Within r2SCAN+U, Mo₂O₃ (Pbcn) is found to have a density of 6.86 g/cm3 and a decomposition energy (negative if stable) of 20 meV/atom.
Hf₄CN (R3̄m) was studied in r²SCAN, where its density equals 12.89 g/cm3, its decomposition energy (negative if stable) equals 57 meV/atom, its atomisation energy per atom equals 7.33 eV/atom and its N(EF) equals 0.56 per eV per atom.
InLiO₂ (P2) was studied in r²SCAN, where its density equals 5.88 g/cm3, its decomposition energy (negative if stable) equals 21 meV/atom and its atomisation energy per atom equals 4.34 eV/atom.
Within r²SCAN, Sr2Al9 (R-3c) is found to have a density of 2.88 g/cm3, an atomisation energy per atom of 3.45 eV/atom and a N(EF) of 0.234 per eV per atom.